| Crystal | Space group | System | Method | Remark | Result |
|---|---|---|---|---|---|
| TiN(111)/o-Hf₀.₅Zr₀.₅O₂/TiN(111) heterostructure with extra O at an areal density of 5.6 nm⁻² | - | O atom (bonded to 2 Hf at 2.07 to 2.25 Å and 2 Zr at 2.20 to 2.28 Å; 3.7 Å into the orthorhombic Hf0.5Zr0.5O2 from the electrode's outer plane that the polarization points towards) in a stack | r2SCAN | one small model of the interface; the oxide has a head-to-head domain wall | Bader atomic charge QB(O) in the electronic ground state -1.39 e |
| gaseous InEt(hmds)⁺ | - | singlet, cation of: (bis(trimethylsilyl)amido)(ethyl)indium | ωB97X-D3(BJ) | - | distance from central In to ligand C 2.088 Å; r(In-N) 1.940 Å; angle subtended at In by C and N 179 deg |
| thermal Ru ALD on Ru(101̄5) using sequential pulses of CpRu(CO)2Et, O₂ and H₂ | - | doses: 10 Pa for 2 s then 100 Pa for 10 s then 100 Pa for 10 s, with 5 s purges | a mean-field microkinetic model on r²SCAN+rVV10//rev-vdW-DF2 (worse than guessing on published processes) | this model missed its lab check; every site acts as a step edge in the model; the precursor already loosens a ligand as it lands; the model has no sink for the precursor's carbon, so any that stays limits growth; no sign that the precursor is stable | maximum ALD window temperature in a 50–400 °C scan 400 °C |
| the gas-phase reaction Al(CH3)3 + SiF(OSiH3)3 → Al(CH3)2F + Si(CH3)(OSiH3)3 | - | second reactant: a molecular model of a fluoride; surface modeled: silica | ωB97M-V//ωB97X-D3(BJ) | - | Eckart transmission coefficient for the highest-energy transition state at 100 °C 1; Eckart transmission coefficient for the highest-energy transition state at 200 °C 1; Eckart transmission coefficient for the highest-energy transition state at 300 °C 1; Eckart transmission coefficient for the highest-energy transition state at 400 °C 1 |
| amorphous InGaZnO4 of low density (5.53 g/cm³) | - | O atom (neighbours Ga at 1.89 Å (which has 4 O), Ga at 1.90 Å (4 O), Ga at 1.97 Å (4 O); 3.83 Å from the defect) at an O vacancy (charge +2; the missing O was bonded to 2 In and 1 Ga; nearest metals In at 2.5 Å, Ga at 3.0 Å, In at 3.0 Å, Zn at 3.1 Å and In at 3.3 Å) | LAK on r²SCAN geometries | such values missed their lab check; a learned potential made the glass | nuclear quadrupole coupling constant C_Q of ¹⁷O 5.55 MHz; asymmetry ηQ of the quadrupole coupling tensor 0.08 |
| the gas-phase reaction WF4 + NH3 → WF3(NH2) + HF | - | - | ωB97M-V//PBE0-D3(BJ) | not checked against measurements; spin-contaminated; the barrier from the reactants' complex may be much higher | Δ‡H (one step, 298 K, from separated reactants) 57.1 kJ mol⁻¹; activation Gibbs energy ΔG‡ at 298 K and 1 bar for a single step, with separated reactants as the zero of energy 99 kJ mol⁻¹; activation Gibbs energy ΔG‡ at 500 K and 1 bar for a single step, with separated reactants as the zero of energy 128 kJ mol⁻¹; activation Gibbs energy ΔG‡ at 700 K and 1 bar for a single step, with separated reactants as the zero of energy 156 kJ mol⁻¹ |
| alpha-quartz SiO₂ | P3₂21 | vacancy-B pair (VO–BSi), net spin moment: 0 μB for charge +1, 1 μB for charge 0, metastable defect configuration for charge +1 | HISS | - | mass-weighted atomic displacement between the relaxed +1 and 0 charge states 3.53 amu^½ Å; max. atomic displacement, +1/0 0.58 Å |
| gas-phase electron-impact dissociative ionization e + AsHF → AsH⁺ + F + 2e | - | - | r²SCAN-D4//ωB97X-D3(BJ) | not checked against measurements | 0 K thermochemical threshold energy 14.03 eV |
| CH₃C(CH)(CH₃)NH₂ adsorbed on the Ni (111) facet | - | - | r²SCAN+rVV10//rev-vdW-DF2 | the same calculation in rev-vdW-DF2 missed its lab check | ΔEf (vs. CH₄(g), NH₃(g), H₂(g)) 2.59 eV |
| amorphous HfO₂ with no terminating surface groups | - | reaction MoO2Cl2 → MoO2Cl* + Cl* at a full inhibitor layer of (dimethylamino)trimethylsilane (bound by SiMe3(NMe2) → SiC3H9* + C2H6N*; 0.8 per nm²), supercell area of 1.19 nm² | r²SCAN+rVV10 | not checked against measurements; one patch of a glass that a learned potential made | reaction energy from the separated reactants to the adsorbed products -1.58 eV |
| non-crystalline Al₂O₃ with 7.2 surface OH groups per square nanometer | - | reaction MoO2Br2 → MoO2Br* + Br* at a full inhibitor layer of bis(dimethylamino)dimethylsilane (bound by SiMe2(NMe2)2 + H* → SiC4H12N* + C2H7N; 1.8 per nm²), less one molecule per cell,, cell footprint 1.11 nm², gas pressure set to 10 Pa | transition-state theory on HSE06-D3(BJ)//r²SCAN+rVV10 | not checked against measurements; one patch of a glass that a learned potential made; the slab has a lower form; with estimated vibrations | log10 of the first-order rate constant for reaction of the adsorbed species, in s⁻¹, at 400 °C 3.4 |
| β-Si₃N₄ | - | N on the Si site (NSi), charge -2, spin 1/2, about C1 symmetry, nucleus: N with 1 N at 1.42 Å and 2 Si at 1.75 to 1.78 Å, 1.42 Å from the atom with the most spin | r²SCAN on HSE06 geometries | in a test radical the isotropic part was over 25% off the all-electron value | isotropic part of the nitrogen-14 hyperfine tensor 6.37 MHz; ¹⁴N anisotropic hyperfine constant b (A∥ = a + 2b) 7.52 MHz |
| reaction HiPr-amd* → iPr-amd* + H* on Al/Ni-terminated NiAl(110) | - | HiPr-amd: N,N'-diisopropylacetamidine, iPr-amd: N,N'-diisopropylacetamidinate | optB88-vdW//rev-vdW-DF2 | not checked against measurements | ΔE_rxn (species adsorbed separately) -0.17 eV |
| GaN | P6₃mc | interstitial H at the core of the pure screw threading dislocation with b = [0001], Burgers vector b = [0001], ξ ∥ [0001], most stable core structure found, defect spacing of 10.4 Å along the dislocation line | HSE06 on r²SCAN geometries | not checked against measurements | thermodynamically stable defect charge state at the core, midgap Fermi level 1 e; most stable charge state in the bulk with the Fermi level at mid-gap 1 e; (+1/-1) transition level above the bulk valence band maximum for the defect at the dislocation core 2.16 eV; bulk defect level (+1/-1) above Ev 2.83 eV |
| C | Fd3̄m | substitutional O atom (OC), neutral defect with 2 unpaired electrons, concentration 1 × 10²⁰ cm⁻³ | HSE06 (partly with r²SCAN force constants) + T-matrix and Boltzmann transport | the same calculation in r2SCAN missed its lab check; leaves out scattering by the defect's spin or reorientation; from a small supercell, whose images affect the defect strongly | average phonon-defect scattering rate at 4 THz due to the mass difference only 0.0045 ns⁻¹; average phonon-defect scattering rate at 6 THz due to the mass difference only 0.025 ns⁻¹; average phonon-defect scattering rate at 8 THz due to the mass difference only 0.085 ns⁻¹; average phonon-defect scattering rate at 12 THz due to the mass difference only 0.60 ns⁻¹; average phonon-defect scattering rate at 16 THz due to the mass difference only 3.7 ns⁻¹; average phonon-defect scattering rate at 24 THz due to the mass difference only 10 ns⁻¹ |
| Si(001)-(2×1):H surface with SB steps of the rebonded type, bare only at the reaction site | - | reaction GeH2(g) → GeH2* (addition to dangling bonds; the Ge atom bridges the two sites) at the two atoms of the upper terrace's last dimer (bare Si and bare Si), surface supercell of 4.73 nm² | HSE06-D3(BJ)//r²SCAN+rVV10 | not checked against measurements | product energy referenced to the separated reactants -3.16 eV |